Simulation summary

| Crystal | Case | Functional | Result |
|---|---|---|---|
| second transition state in the aqueous cleavage of the In-O bond of In(OH)2(H2O)-OGa(OH)2(H2O) (a cluster model of an oxide of In, Ga, Zn or Sn, such as IGZO or ITO) by HF2⁻ | 3 further explicit waters, etchant at 1 mol/L, a path on which the metal first binds the new group; at this point: In-F forms | B3LYP-D4/C-PCM | distance between the central In and the leaving O 2.140 Å; modulus of the imaginary frequency ω<sub>i</sub> 72 cm-1; indium–fluorine separation along the forming bond 2.978 Å; angle between the forming bond and the leaving-group bond 57 ° |
| the first transition state in the aqueous cleavage of the In-O bond of In(OH)F(H2O)-OIn(OH)2(H2O) (a cluster model of In2O3) by H3PO4 | 3 further explicit waters, etchant at 1 mol/L, a path on which the metal first binds the new group; at this point: In-O forms | B3LYP-D4/C-PCM | distance between the central In and the leaving O 2.144 Å; modulus of the imaginary frequency ω<sub>i</sub> 97 cm-1; indium–oxygen separation along the forming bond 2.944 Å; angle between the forming bond and the leaving-group bond 96 ° |
| first intermediate in the aqueous cleavage of the In-O bond of In(OH)2(H2O)-OSn(OH)3 (a cluster model of an oxide of In, Ga, Zn or Sn, such as IGZO or ITO) by oxalic acid | 3 further explicit waters, etchant at 1 mol/L, a path on which the metal first binds the new group; at this point: with the bond whole and a new group other than water on the metal | B3LYP-D4/C-PCM | distance between the central In and the leaving O 2.078 Å |
| gaseous In(hfac) | hfac: hexafluoroacetylacetonato | PBE0-D3(BJ) | In-O bond distance, center to ligand 2.292 Å; central In atomic charge from intrinsic atomic orbitals 0.58 e; central-atom In charge from Bader charge analysis 0.81 e |
| gaseous In(OMe)2⁺ | singlet, cation of: dimethoxoindium | ωB97X-D3(BJ) | indium–oxygen distance (centre to ligand) 1.882 Å; angle O-In-O 170 ° |
| first intermediate in the aqueous cleavage of the In-O bond of [In(OH)3-OSi(OH)3]⁻ (a cluster model of a silicate of In) by HF with H3O⁺ | 3 further explicit waters, etchant at 1 mol/L, its parts already together, a path on which the metal first binds the new group; at this point: with the bond whole and a new group other than water on the metal | B3LYP-D4/C-PCM | distance between the central In and the leaving O 2.129 Å; indium–fluorine distance in the new bond 2.068 Å; entering group–reaction centre–leaving group bond angle 171 ° |
| first intermediate in the aqueous cleavage of the In-O bond of In(OH)2(H2O)-OZn(OH)(H2O)2 (a cluster model of an oxide of In, Ga, Zn or Sn, such as IGZO or ITO) by H3PO4 | 3 further explicit waters, etchant at 1 mol/L, a path on which the metal first binds the new group; at this point: with the bond whole and a new group other than water on the metal | B3LYP-D4/C-PCM | distance between the central In and the leaving O 2.108 Å |
| the first transition state in the aqueous cleavage of the In-O bond of In(OH)2(H2O)-OGa(OH)2(H2O) (a cluster model of an oxide of In, Ga, Zn or Sn, such as IGZO or ITO) by F⁻ | 3 further explicit waters, etchant at 1 mol/L, a path on which the metal first binds the new group; at this point: In-F forms | B3LYP-D4/C-PCM | distance between the central In and the leaving O 2.172 Å; modulus of the imaginary frequency ω<sub>i</sub> 83 cm-1; indium–fluorine separation along the forming bond 2.992 Å; angle between the forming bond and the leaving-group bond 57 ° |